Simulation summary

Crystal, Space group, System, Functional, Theoretical band gap Eg [eV], measured
D019 Ir3W, -, "[11-20], [1-100] shear strain component = +6.75%", HSE06, 0.0, -
Mo3S4, R-3, -2.25% uniaxial strain along [1-100], PBEsol, 0.0, "unstrained Mo3S4 (Mo6PbS8 type, R-3): band gap 0 eV (a metal, no gap)"